Calculated properties

Crystal & Space group & Functional & Wavelength at the reflectance minimum [nm] & Reflectivity at the dip wavelength [%] \\
\hline
Ca3Pd2Ge3 & Cmcm & r2SCAN & 700 & 40 \\